Simulation summary

NaLiAl₂Se₄ (C222₁, no. 20) / optB88-vdW / formation energy per atom: -1.2 eV atom⁻¹
Zn₃HgS₃Se (Pm, no. 6) / PET-OMat-S+D3(BJ) (machine-learned potential) / formation energy per atom: -0.6 eV atom⁻¹
WMo3S8 (Pmm2) / r2SCAN+D3(BJ)-ATM+SOC (remark: doubtful: it includes the strain energy of another functional's geometry) / formation energy per atom: -1.0 eV atom⁻¹
Pb2STe (P4/mmm) / SCAN (remark: doubtful: it includes the strain energy of another functional's geometry) / formation energy per atom: -0.4 eV atom⁻¹
BaSrZr₂O₆ (P4/mmm, no. 123) / r2SCAN / formation energy per atom: -3.6 eV atom⁻¹
α-Bi₂Pd, relaxed from P1̄ / LDA (remark: doubtful: it includes the strain energy of another functional's geometry) / formation energy per atom: -0.3 eV atom⁻¹
NaO₃Cl (P2₁/m, no. 11) / PBE (remark: doubtful: it includes the strain energy of another functional's geometry) / formation energy per atom: -0.6 eV atom⁻¹ [observed: NaO3Cl (P213): formation enthalpy -366.77 kJ/mol (298 K)]
Hf₃Nb₂Al₃ (P6₃/mcm, no. 193) / PBEsol / formation energy per atom: -0.3 eV atom⁻¹